First-principles data

We ran HSE06 hybrid DFT on Cu₂InBS₄ (I4̄) and found that its calculated minimum direct band gap is 2.50 eV, its calculated fundamental gap including spin–orbit effects is 2.45 eV, its mass per unit volume is 4.47 g/cm3 and its energy above the lowest-energy combination of other phases is 23 meV atom⁻¹.
We ran r2SCAN meta-GGA on ordered Mg₀.₅Zn₀.₅O (P6̄m2) and found that its G-modulus is 56 GPa and its Young's modulus E is 148 GPa.